DFT results

VMoN₂ (space group P-6m2) was studied in PBE, where its enthalpy of formation equals -0.75 eV per atom.